DFT results

Q: What does r²SCAN give for the (01-1) face of triclinic Sn3WO6 in P-1?
A: The surface energy is 0.18 J/m2.

Q: What does r²SCAN give for the (101) face of monoclinic MgSi in P21/m?
A: The surface energy is 0.77 J/m2.